Simulation summary

compound, symmetry, system, theory, remark, Voronoi spin population of the atom [electrons]
monoclinic hafnium dioxide, P2_1/c, "complex formed by fluorine at the oxygen position and strontium at the hafnium position (FO–SrHf), charge 0, spin 1/2, on the O site with 3 Hf at a mean 2.08 Å, about C1 symmetry, nucleus: Hf with 7 O at 2.04 to 2.23 Å, 3.08 Å from the atom with the most spin", DD-PBE0 on HSE06 geometries, this charge is never the stable one, -0.004